crystal & symmetry & functional & formation energy from the elements [eV atom⁻¹] \\
\hline
AgLi7O4 & Cm & DFT-PBEsol & -1.57 \\